Simulation summary

Sc2SiO5 in Cmc21, #36; HSE06; energy of formation -3.36 eV per atom
Ga2AlAsTe3 in Cm; SG4; energy of formation -0.26 eV per atom
Ta3Ti2 in I4/mmm, #139; HSE06 (remark: doubtful: it includes the strain energy of another functional's geometry); energy of formation 0.15 eV per atom
TiV2RuN4 in P-3m1, #164; PBEsol; energy of formation -0.96 eV per atom
Ba2FeInO6 in Fm-3m, #225; r²SCAN (remark: not the ground state); energy of formation -2.19 eV per atom
RbAuO2 in Cmcm, #63; LDA (remark: doubtful: it includes the strain energy of another functional's geometry); energy of formation -1.05 eV per atom
Cd2Zn2STe3 in Amm2; HSE06; energy of formation -0.62 eV per atom
Mg3Ga2O6 in R3m; r²SCAN; energy of formation -2.48 eV per atom
ZnHg3S2Se2 in C2, #5; MACE-MPA-0 (machine-learned potential); energy of formation -0.31 eV per atom
HfTiMo2Si4 in Pm, #6; PBEsol; energy of formation -0.58 eV per atom
ordered AlP0.2Sb0.8 in R3m, #160; r²SCAN; energy of formation -0.31 eV per atom
TlRbHgTe in F-43m, #216; HSE06; energy of formation -0.51 eV per atom